Ru(0001), with a quarter layer of O in hcp hollows (2×2), C atom (in C10H9Ru; bonded to H, 2 C and Ru, and to Ru of the surface) of the adsorbed product of the step RuCp2 → C10H9Ru* + H* (RuCp2 dissociates at a C-H bond of a ring), coverage 0.99 per nm²; PBEsol ΔSCF on r2SCAN+rVV10 geometries (remark: its lab check passed, but had no case like this; the product may have lower forms); core-level C 1s binding energy (from the Fermi level, calibrated to one measured line) 284.47 eV
C15 CaAl₂ (space group Fd-3m, #227), (111) top surface, current in that plane and perpendicular to [10-1], single crystal with fully diffuse surfaces; r2SCAN + a Boltzmann size-effect model (remark: not checked against measurements; its bulk resistivity comes from a calculation that missed its lab check); square-wire resistivity at 295 K (5 nm wide) 32.9 μΩ cm; square-wire resistivity at 295 K (10 nm wide) 21.0 μΩ cm; square-wire resistivity at 295 K (20 nm wide) 15.1 μΩ cm
polar orthorhombic (Pca21) HfO2 with Gd on 6.25% of the cation sites, Si on 3.12% of the cation sites and compensating vacancies on 1.56% of the O sites, stress-free, one quasi-random Hf29Gd2SiO63 cell; r2SCAN+rVV10; mean Bader charge of Gd 2.21 e; mean Bader charge of Hf 2.73 e; mean Bader charge of Si 3.30 e; mean Bader charge of O -1.38 e
gas-phase electron-impact dissociative ionization AlH₂(PH₃) + e⁻ → PH₃⁺ + AlH₂ + 2e⁻; B2GP-PLYP-D3(BJ)//ωB97X-D3(BJ) (remark: not checked against measurements); thermochemical threshold energy at 0 K 10.26 eV
dissociation of adsorbed HCHO into CH₂* and O* on Si-terminated Mo₃Si(110); harmonic transition-state theory on rev-vdW-DF2 (remark: this method missed its lab check on barriers); log10 of the forward rate constant in s⁻¹ (200 °C) 6.7; log10 of the forward rate constant in s⁻¹ (300 °C) 7.8; log10 of the forward rate constant in s⁻¹ (400 °C) 8.6; log10 of the backward rate constant in s⁻¹ (300 °C, per site at unit coverages) 0.4; log10 of the reaction probability per collision from the gas (300 °C) 0.0
OH/H-terminated Si(100)-(2×1) (one of each per dimer, all OH on the same side of the dimer row), band of the rock of CH3 bonded to C (mixed with the skeletal bend at N bonded to two C and Hf; skeletal bend at Hf bonded to three N and O; the 3rd highest in wavenumber of 3 such; one mode per cell) at the reacting site after the step O-H* + Hf(NEtMe)4 → O-Hf(NEtMe)3* + HNEtMe, 1.2 nm² cell; DFT-PBEsol (remark: not checked against measurements; the product may have lower forms); infrared intensity (per cell, field normal to the surface) 0.8 km/mol
elementary step AlH₂F* → AlH₂* + F* at the Al/Rh-terminated (110) surface of RhAl; rev-vdW-DF2 (remark: the saddle has no imaginary mode on a rigid slab); Al-F distance in the transition state (breaking bond) 3.17 Å; net Bader charge on the adsorbate in the transition state -0.05 e; zero-point correction to the forward barrier 0.00 eV
zinc-blende Ge₀.₅Si₀.₅, point defect C_Ge, ordered model, neutral; DFT-PBEsol; on-site force constant of C (in any direction) 12.5 eV/Å²
bare NiAl(110), Si atom (bonded to H and 3 C) of intact adsorbed SiHMe3, coverage 1.08 per nm²; r2SCAN on r2SCAN+rVV10 geometries; Bader charge of Si (ground state) 2.72 e; Bader charge of Si (with the core hole, counting its charge) 1.65 e; adsorbate's gain of Bader electrons with the core hole (which overstates the charge transfer) 0.46
interstitial hydrogen in amorphous indium gallium oxide (In:Ga = 1:2), mean over sites; HISS (remark: a learned potential made the glass; not checked against measurements; in r2SCAN it would probably ionise first at some sites); lowest single-hop barrier (charge -1, H moves among the metals) 0.99 eV
gaseous trimethoxy(propyl)silane (Si(nPr)(OMe)3), C atom (bonded to 2 H and 2 C), isolated molecule; r2SCAN+rVV10; shortest bond length C-H 1.09 Å; longest bond length C-H 1.10 Å; shortest bond length C-C 1.52 Å; longest bond length C-C 1.53 Å
(111) ISF in fcc Cu₀.₇₅Ni₀.₂₅ solid solution with random site occupancy, without segregation; DFT-r2SCAN (remark: this method missed its lab check; a lower, probably false magnetic state was set aside); fault energy 75.8 mJ/m²
amorphous In-Ga-O with In:Ga = 3:1, O atom (bonded to 3 In; 3.03 Å from the defect) at interstitial H (charge -1; as a hydroxyl; nearest metals In at 2.7 Å, In at 2.7 Å, In at 2.7 Å, In at 2.8 Å and In at 2.9 Å); LAK on r2SCAN geometries (remark: such values missed their lab check; a learned potential made the glass; it may ionize in a larger cell; metals trap two of the electrons, and in HSE06 such forms are almost never as stable as charge +1); quadrupole coupling C_Q of ¹⁷O -2.25 MHz
non-crystalline In–Ga–Zn oxide with [In]:[Ga]:[Zn] = 1:3:6, O atom (neighbours Zn at 1.90 Å (which has 4 O), Zn at 2.01 Å (4 O), Zn at 2.06 Å (5 O), In at 2.14 Å (5 O); 5.07 Å from the defect) at interstitial H (charge 0; as H on metal; nearest metals Zn at 1.7 Å, Zn at 1.7 Å, Zn at 2.8 Å, Zn at 3.0 Å and Zn at 3.1 Å); DFT-r2SCAN (remark: a learned potential made the glass; the structure isn't a minimum in HSE06; this form is never the stable one in HSE06); net s spin on the atom (in its PAW sphere) 0.002 electrons; net p spin on the atom (in its PAW sphere) 0.087 electrons
gas-phase dissociative electron attachment e⁻ + AlMeCl2 → AlMeCl⁻ + Cl; r2SCAN-D4//ωB97X-D3(BJ) (remark: not checked against measurements); thermochemical threshold energy at 0 K 3.71 eV
amorphous-phase InGaZnO₄, In atom (neighbours O at 2.09, 2.10, 2.14, 2.15 and 2.20 Å; nearest metal In at 3.23 Å; 2.67 Å from the defect) at interstitial H (charge 0; as H on metal; nearest metals Zn at 1.9 Å, In at 2.7 Å, Ga at 2.9 Å, Ga at 3.2 Å and In at 3.2 Å); LAK on r2SCAN geometries (remark: a learned potential made the glass; the structure isn't a minimum in HSE06; the isotropic part lacks core polarization; this form is never the stable one in HSE06); isotropic ¹¹⁵In hyperfine coupling -72.3 MHz; principal ¹¹⁵In hyperfine value (smallest in size) -68.3 MHz; principal ¹¹⁵In hyperfine value (middle in size) -74.2 MHz; principal ¹¹⁵In hyperfine value (largest in size) -74.6 MHz
amorphous In-Ga-Zn oxide (In:Ga:Zn = 5:1:6), In atom (bonded to 6 O; 3.75 Å from the defect) at an O vacancy holding two H (charge 0; as two H on metals; the missing O was bonded to 2 In and 1 Ga; nearest metals Ga at 1.8 Å, In at 2.1 Å, Zn at 3.0 Å, In at 3.2 Å and Zn at 3.4 Å); DFT-r2SCAN (remark: such values missed their lab check, which had only other elements; a learned potential made the glass; includes a lasting rearrangement of the glass); quadrupole coupling C_Q of ¹¹⁵In 253 MHz; field-gradient asymmetry η 0.35
ZrO₂ + 18.8 at.% Sc (cation basis), orthorhombic Pbca, antipolar, with 4.69% of O sites empty to balance the dopant charge, stress-free, one quasi-random Zr26Sc6O61 cell; r2SCAN+rVV10 (remark: not checked against measurements; a more distorted form of the stress-free polar phase is lower); energy relative to the polar Pca21 phase -28.0 meV per formula unit
t-ZrO₂, point defect Y_Zr; DFT-HSE06 (remark: this charge state isn't settled); distance from the Y atom to its nearest neighbour, O (charge +1) 2.17 Å; displacement of the Y atom from the lattice site (charge +1) 0.09 Å; distance from the Y atom to its nearest neighbour, O (charge -1) 2.22 Å; displacement of the Y atom from the lattice site (charge -1) 0.00 Å
Pca2_1 ZrO₂:(Gd,Ce) with 6.25% Gd and 3.12% Ce on the cation sublattice and 1.56% charge-compensating V_O on the O sublattice, stress-free, one quasi-random Zr29Gd2CeO63 cell, uniform polarization reversal through the tetragonal structure; HSE06 on r2SCAN+rVV10 geometries (remark: 4f levels left out); calculated band gap (at the transition state) 3.9 eV
non-crystalline In–Ga–Zn oxide with [In]:[Ga]:[Zn] = 2:2:1, O atom (bonded to 2 In and 1 Ga at 1.85 to 2.26 Å), defect-free, quenched sample 4; LAK on r2SCAN geometries (remark: such values missed their lab check; a learned potential made the glass); quadrupole coupling C_Q of ¹⁷O 4.65 MHz
amorphous In-Ga-Zn oxide (In:Ga:Zn = 4:2:3), O atom (neighbours In at 2.11 Å (which has 5 O), In at 2.11 Å (6 O), In at 2.14 Å (4 O); 2.98 Å from the defect) at an O vacancy (charge +1; the missing O was bonded to 3 In; nearest metals In at 1.9 Å, In at 2.2 Å, In at 2.3 Å, Ga at 3.0 Å and Zn at 3.1 Å); DFT-r2SCAN (remark: a learned potential made the glass; it may ionize in a larger cell; this form is never the stable one in HSE06); net s spin on the atom (in its PAW sphere) 0.006 electrons; net p spin on the atom (in its PAW sphere) 0.049 electrons
Si2CN4 (space group Aea2), P on C's site; DFT-HSE06 (remark: this method missed its lab check on levels); emission width at 300 K (electron capture at charge 0) 0.70 eV
orthorhombic GeSe, point defect Cuᵢ; r2SCAN+rVV10; Bader charge of the Cu atom (defect charge +1) 0.32 e; Bader charge of the Cu atom (defect charge -1) 0.21 e